Computed values

Q: What does HSE12s give for the (100) InZrTe surface (I4/mmm) (d_slab = 6.0 Å)?
A: The computed VBM–CBM gap is 0.00 eV.

Q: What does HSE03 give for a (110) film of Sc4Ru3Si (about 9 Å thick (on the ordered crystal's own axes), with Os for the outermost Ru)?
A: The computed VBM–CBM gap is 0.00 eV.

Q: What does HSE06 hybrid DFT give for a slab cut parallel to the (110) plane of Pd2Pt3 (roughly 8 Å in thickness, a {100} face of the cubic parent, outermost palladium substituted with copper)?
A: The computed VBM–CBM gap is 0.00 eV.

Q: What does HSE06 hybrid DFT give for ZrAg2Sr2Se2S3 (C2/m)?
A: The computed VBM–CBM gap is 0.94 eV.